First-principles data

Task: estimate the HISS result for an O vacancy near the interface of amorphous Al2O3 on ZnO(11-20) (3.5 Å into the amorphous Al2O3 from interface 2, at a site bonded to 3 Al) (remark: one site in one model; one charge is only metastable; a nearby site is lower; a lower state of another sort isn't counted; not converged with the cell's size; a lower structure may be missing; the same calculation in HSE06 missed its lab check).
Answer: E(+2/+1) − E_V, with E_V of ZnO 3.58 eV